HSE06 (partly with r2SCAN force constants) + T-matrix and Boltzmann transport gives a W substitutional on Si in 4H-SiC (4H phase, k-type Si position, uncharged, 2 unpaired e⁻, defect conc. 1E20/cm3) (remark: the same calculation in r2SCAN missed its lab check; leaves out scattering by the defect's spin or reorientation; from a small supercell, whose images affect the defect strongly) a mean phonon-defect scattering rate (2 THz) of 9.6 ns⁻¹, a mean phonon-defect scattering rate (3 THz) of 210 ns⁻¹, a mean phonon-defect scattering rate (4 THz) of 320 ns⁻¹, a mean phonon-defect scattering rate (6 THz) of 61 ns⁻¹, a mean phonon-defect scattering rate (8 THz) of 70 ns⁻¹ and a mean phonon-defect scattering rate (12 THz) of 80 ns⁻¹.